HSE06 predicts that CsKGa2Pb2 (P4mm) (remark: doubtful: it includes the strain energy of another functional's geometry) has a formation energy of -0.16 eV per atom.
BEEF-vdW predicts that Pt5Ge (C2/m) (remark: doubtful: it includes the strain energy of another functional's geometry) has a formation energy of -0.10 eV per atom.
PBEsol gives AgCo4WNb2 (#47) a formation energy of 0.10 eV per atom.
r2SCAN gives Nb2CoLaO7Br (#123) a formation energy of -2.74 eV per atom.
HSE06 predicts that TaW2Re4 (I4mm) (remark: doubtful: it includes the strain energy of another functional's geometry) has a formation energy of 0.00 eV per atom.
HSE06 predicts that Ta3HfO8 (P2/c) (remark: doubtful: it includes the strain energy of another functional's geometry) has a formation energy of -2.63 eV per atom.
PBEsol gives Cd5OTe4 (#119) a formation energy of -0.43 eV per atom.
LAK gives GaRu3 (#225) (remark: doubtful: it includes the strain energy of another functional's geometry) a formation energy of -0.06 eV per atom.
LDA predicts that ordered PdSi1.5Ge0.5 (#224) (remark: doubtful: it includes the strain energy of another functional's geometry) has a formation energy of -0.26 eV per atom.
PBEsol predicts that ZrVCu2Ge4 (P4mm) has a formation energy of -0.36 eV per atom.
BEEF-vdW predicts that AlZn3Ba4 (#25) (remark: doubtful: it includes the strain energy of another functional's geometry) has a formation energy of -0.19 eV per atom.
rMS-RPBEl gives Ag4In2Sn (R-3m) (remark: doubtful: it includes the strain energy of another functional's geometry) a formation energy of 0.02 eV per atom.